Computed values

formula	case	functional	remark	result
elementary step H2* → 2H* on Ru(0001) with an I precoverage of 5.9 × 10¹⁴ atoms/cm²	1.02 nm² cell	rev-vdW-DF2	not checked against measurements	reaction energy (each species adsorbed separately) -0.23 eV
bare Mo(110)	reaction C2H5S* → C2H5* + S* at a full inhibitor layer of ethanethiol (bound by EtSH → C2H5S* + ½ H2; 5.9 per nm²), 1.54 nm² cell	optB88-vdW//r²SCAN+rVV10	r2SCAN+rVV10 missed its lab check on layers' densities and losses; the products may lie far above their lowest places	reaction energy (to the adsorbed products) 0.20 eV